compound	symmetry	system	theory	remark	result
trigonal TaZrTiSe<sub>6</sub>	P3m1	-	r2SCAN+rVV10	-	D<sub>calc</sub> 6.322 g/cm^3; average nearest-neighbour interatomic distance 2.612 angstrom; unit cell dimension a 3.609 angstrom; c 18.48 angstrom; mean bond length between the Zr site and its 6 nearest neighbours 2.657 angstrom
cubic ReSTe	F-43m	+3% uniaxial strain along [110], other dimensions held	r2SCAN meta-GGA	-	average nearest-neighbour interatomic distance 2.499 angstrom; shortest bond length from Re to its first coordination sphere 2.330 angstrom; distance from Re to its farthest first-shell neighbor 2.334 angstrom
trigonal Nb<sub>3</sub>TiB<sub>2</sub>Sn<sub>2</sub>	P3m1	-	DFT (PBEsol)	-	calculated E<sub>gap</sub> 0.00 eV
orthorhombic Re<sub>4</sub>V<sub>3</sub>Si	Pmmm	-	DFT-LDA	doubtful: it includes the strain energy of another functional's geometry	E<sub>form</sub> -0.32 eV per atom
cubic ZnCuCoTi	F-43m	-	HSE06 hybrid DFT	-	calculated E<sub>gap</sub> 0.00 eV
monoclinic AlGaBAs<sub>3</sub>	Cm	on the lattice of GaAlBP3	SevenNet-0 (machine-learned potential)	-	bulk modulus B<sub>0</sub> 123 GPa
rhombohedral BiLiSi<sub>2</sub>O<sub>6</sub>	R3	-	HSE06 hybrid DFT	-	mean atomic volume 9.1 Å^3/atom
orthorhombic GeSeTe	Immm	at 3 GPa	HSE06+D3(BJ)	-	average DOS within approximately ±0.2 eV of the Fermi level 0.118 states/eV per atom